Computed values

gas-phase reaction Ti(CH2SiMe3)Cl3 → TiCl3 + CH2SiMe3 by a collision-limit estimate on r2SCAN-D4//PBE0-D3(BJ) (remark: not checked against measurements) => common logarithm of an upper bound on the high-pressure-limit rate constant in s⁻¹ at 200 °C -6.5, common logarithm of an upper bound on the high-pressure-limit rate constant in s⁻¹ at 300 °C -1.9, common logarithm of an upper bound on the high-pressure-limit rate constant in s⁻¹ at 400 °C 1.3
gas-phase reaction Al(allyl)Me2 → AlMe2 + allyl by a collision-limit estimate on ωB97M(2)//PBE0-D3(BJ) (remark: not checked against measurements) => common logarithm of an upper bound on the high-pressure-limit rate constant in s⁻¹ at 200 °C -13.5, common logarithm of an upper bound on the high-pressure-limit rate constant in s⁻¹ at 300 °C -7.9, common logarithm of an upper bound on the high-pressure-limit rate constant in s⁻¹ at 400 °C -4.0
gas-phase reaction Pd(acnac)2 → Pd(acnac) + acnac, acnac: 4-methylamino-3-penten-2-onato by a collision-limit estimate on ωB97M-V//PBE0-D3(BJ) (remark: not checked against measurements; unsure, as CCSD(T) disagrees) => common logarithm of an upper bound on the high-pressure-limit rate constant in s⁻¹ at 200 °C -15.9, common logarithm of an upper bound on the high-pressure-limit rate constant in s⁻¹ at 300 °C -9.3, common logarithm of an upper bound on the high-pressure-limit rate constant in s⁻¹ at 400 °C -4.6
gas-phase reaction [SnF4]2 → 2 SnF4 by a collision-limit estimate on r2SCAN-D4//PBE0-D3(BJ) (remark: not checked against measurements) => common logarithm of an upper bound on the high-pressure-limit rate constant in s⁻¹ at 200 °C 8.3, common logarithm of an upper bound on the high-pressure-limit rate constant in s⁻¹ at 300 °C 9.9, common logarithm of an upper bound on the high-pressure-limit rate constant in s⁻¹ at 400 °C 11.1
the gas-phase reaction ZnCl(OtBu) → ZnCl + OtBu by a collision-limit estimate on ωB97M-V//PBE0-D3(BJ) (remark: not checked against measurements; unsure, as CCSD(T) disagrees) => common logarithm of an upper bound on the high-pressure-limit rate constant in s⁻¹ at 200 °C -20.3, common logarithm of an upper bound on the high-pressure-limit rate constant in s⁻¹ at 300 °C -13.5, common logarithm of an upper bound on the high-pressure-limit rate constant in s⁻¹ at 400 °C -8.7
gas-phase reaction WMe5 → WMe4 + Me by a collision-limit estimate on CCSD(T)//PBE0-D3(BJ) (remark: not checked against measurements) => common logarithm of an upper bound on the high-pressure-limit rate constant in s⁻¹ at 200 °C -1.5, common logarithm of an upper bound on the high-pressure-limit rate constant in s⁻¹ at 300 °C 1.9, common logarithm of an upper bound on the high-pressure-limit rate constant in s⁻¹ at 400 °C 4.3
gas-phase reaction SbCl2(SH) → SbCl2 + SH by a collision-limit estimate on PBE0-D3(BJ) (remark: not checked against measurements) => common logarithm of an upper bound on the high-pressure-limit rate constant in s⁻¹ at 200 °C -10.6, common logarithm of an upper bound on the high-pressure-limit rate constant in s⁻¹ at 300 °C -5.7, common logarithm of an upper bound on the high-pressure-limit rate constant in s⁻¹ at 400 °C -2.3
gas-phase reaction SnCl4(PMe3) → SnCl4 + PMe3 by a collision-limit estimate on PBE0-D3(BJ) (remark: not checked against measurements) => common logarithm of an upper bound on the high-pressure-limit rate constant in s⁻¹ at 200 °C 7.7, common logarithm of an upper bound on the high-pressure-limit rate constant in s⁻¹ at 300 °C 9.5, common logarithm of an upper bound on the high-pressure-limit rate constant in s⁻¹ at 400 °C 10.8